Calculated properties

slab model of the orthorhombic Pca21 Hf<sub>0.5</sub>Zr<sub>0.5</sub>O<sub>2</sub> (011) surface (free-standing, 8 cation layers), polar axis c, Hf and Zr in alternate planes, with 2 × (F⁻ added on the positive face and O replaced by F on the negative face) per 37 Å² cell, faces named by its polarization as cut
functional: r2SCAN+rVV10
remark: not checked against measurements; the film left that phase as it relaxed, and what it became depends on the search
change from the bulk in the spacing between cation layers 7 and 8 (counted from the polarization's positive face): -14.5 %